Computed values

r²SCAN-D4//ωB97X-D3(BJ) predicts that the dissociative attachment process e + HfCl(NH₂) → Cl⁻ + Hf(NH₂) in the gas phase (remark: not checked against measurements; the spin-orbit correction may lower a closed shell slightly too much) has a thermochemical threshold energy at 0 K of 1.74 eV.
r²SCAN+rVV10 gives the reaction HfCl4 → HfCl3* + Cl* at a full inhibitor layer of benzenethiol (bound by PhSH + OH* → C6H5S* + H2O; 4.2 per nm²), less one molecule per cell, on non-crystalline HfO₂ with 6.7 surface OH groups per square nanometer (1.19 nm² surface unit cell) (remark: one patch of a glass that a learned potential made) a reacting Hf-O distance at the transition state of 2.38 Å, a reacting Cl-Hf distance at the transition state (shorter of two) of 2.58 Å and a reacting Cl-Hf distance at the transition state (longer of two) of 3.29 Å.
HSE gives Cu₄Si₄Y₃ in Immm (relaxed using the r2SCAN functional, a the shortest axis and c the longest) a mean Fermi velocity of 7.28 ×10⁵ m/s.
B2GP-PLYP-D3(BJ)//ωB97X-D3(BJ) predicts that the gas-phase dissociation 4-CF3C6H4NH2 → C7H4F3 (SMILES FC(F)(F)c1cc[c]cc1) + NH2 (parent molecule: 4-(trifluoromethyl)aniline) (remark: not checked against measurements) has a bond dissociation energy at 0 K of 4.53 eV.
ωB97X-D3(BJ) gives the gas-phase reaction Al(CH3CH(CH3)O)(CH3)2 + cyclo[NHSiH2NHSiH2] → Al(cyclo[NSiH2NHSiH2])(CH3CH(CH3)O)(CH3) + CH4 (second reactant: a molecular model of a silazane ring of two Si; surface modeled: silicon nitride) a Al-N distance (new bond in the first product) of 1.78 Å, a Al-N Mayer bond order (new bond in the first product) of 1.10, a Hirshfeld charge on the Al in the first product of 0.64 e, a H-C distance (new bond in the second product) of 1.10 Å and a H-C Mayer bond order (new bond in the second product) of 1.00.
vdW-DF2 gives HfCp(NMe2)3 adsorbed on bare TiN(111), ending in Ti (molecular adsorption, coverage 0.68 nm⁻²) (remark: the same calculation in r2SCAN+rVV10 missed its lab check; partly dissociated, with a bond stretched by over 18%; at best metastable, as a reacted form is lower in r2SCAN+rVV10) an adsorption energy (negative if bound) of -2.16 eV.
r²SCAN with semicore states gives an O atom (bonded to 1 In and 2 Ga at 1.88 to 2.11 Å) in amorphous In-Ga-Zn oxide (In:Ga:Zn = 1:2:1) (defect-free, quenched sample 2) (remark: such values missed their lab check; a learned potential made the glass) a quadrupole coupling C_Q of ¹⁷O of 4.26 MHz.
r²SCAN+rVV10 gives polar orthorhombic (Pca21) ZrO2 with Al on 6.25% of the cation sites, Ce on 3.12% of the cation sites and compensating vacancies on 1.56% of the O sites (stress-free, one quasi-random Zr29Al2CeO63 cell) a mean static permittivity (at fixed strain) of 27.0, a static permittivity along the long axis a (at fixed strain) of 21.6, a static permittivity along b (at fixed strain) of 27.9 and a static permittivity along the polar axis c (at fixed strain) of 31.6.
scalar-relativistic CCSD(T) predicts that the Si–S pair (neutral atoms, isolated) (energy: CM frame, scattering: classical, potential: repulsive part, state: lowest found) (remark: not checked against measurements) has a momentum-transfer cross section (at 100 eV) of 2.99 Å², a momentum-transfer cross section (at 300 eV) of 1.59 Å² and a momentum-transfer cross section (at 1000 eV) of 0.724 Å².
r²SCAN+rVV10 predicts that an S atom (bonded to H and C, and to Ni of the surface) of intact adsorbed MeSH on bare NiSi(010), in the setting Pnma, whose b is the shortest axis (coverage 0.89 per nm²) (remark: the thin slab distorts; the surface is metastable, as it has a lower form; at best metastable, as a reacted form is lower) has a bond length S-H of 1.35 Å, a bond length S-C of 1.82 Å, a bond length S-Ni (to the surface) of 2.26 Å and a height above the adsorbate-free surface's top heavy atom of 2.3 Å.
HISS predicts that V_O defect in the interface region of Al₂O₃ on Ge(001) (0.4 Å into the amorphous Al2O3 from interface 1, the upper (001) face of Ge against Al2O3, total charge 0, reaction: among the atoms of the O vacancy + H2, a step that breaks Ge-H, Ge-H and Al-O and forms Ge-H, Ge-H, Ge-O, O-Al, Al-O and Al-H) (remark: one path at one site in one model; a more direct path may be much lower; not checked against measurements) has an energy of the transition state relative to the neutral site alone and H2 in the gas of 1.95 eV.
HSE06-D3(BJ)//r²SCAN+rVV10 predicts that the etch step (*N)2(*NCl)GaCl → the surface without it + GaCl(g) (GaCl leaving; once the site has reacted with 1 Cl2) on GaN(10-10) (clean surface) (0.99 nm² supercell) (remark: not checked against measurements) has a reaction energy (to the separated products) of 7.04 eV.